Computed values

| compound | symmetry | method | remark | E_f [eV per atom] | lab value |
|---|---|---|---|---|---|
| beta-diniobium carbide | - | MS1 | - | -0.51 | Nb2C (Co2N type): formation enthalpy = -44.5 kcal/mol (298 K) |
| TiVCo2Sb2 | P-4m2, #115 | rSCAN | doubtful: it includes the strain energy of another functional's geometry | -0.43 | - |
| Ir2CoCuAl4 | C222, #21 | LDA | - | -0.63 | - |
| TiNbTa4C6 | C2/m | HSE06 | - | -0.82 | - |
| Cu2ZnIn2Se5 | Cm, #8 | SCAN+rVV10 | doubtful: it includes the strain energy of another functional's geometry | -0.53 | - |
| Mn4Rh4BiSb3 | P-43m, #215 | TM | doubtful: it includes the strain energy of another functional's geometry | -0.19 | - |
| La2AlTe | Cmcm, #63 | r2SCAN+D4 | - | -1.12 | - |
| Cd2Mg2SSe3 | P3m1 | HSE06 | doubtful: it includes the strain energy of another functional's geometry | -1.09 | - |
| Ag2HgSiSe4 | Pmn21, #31 | PBEsol | - | -0.24 | - |
| TiCuB | Cmcm, #63 | HSE06 | - | -0.64 | - |
| Mg2Hg2Te3Se | Cm, #8 | optB86b-vdW | doubtful: it includes the strain energy of another functional's geometry | -0.53 | - |
| Ta6Zn2AlIn3 | I4mm, #107 | HSE06 | - | 0.03 | - |